monoclinic WO2 [P21/c] / HSEsol / spin moment per W atom 0.00 μB
WTe2 [Pmn21] / rVV10 / spin moment per W atom 0.00 μB
β-tungsten oxide (O29W10) / optB88-vdW / spin moment per W atom 0.00 μB
monoclinic O49W18 / optB88-vdW / spin moment per W atom 0.00 μB